At the HISS level, the (100) surface of Ba3Al4 in Immm (11.4 Å film) shows a calculated VBM–CBM gap of 0.00 eV.
According to HSE06, SrSn<sub>2</sub>Te<sub>3</sub> in No. 12 has a calculated VBM–CBM gap of 1.04 eV.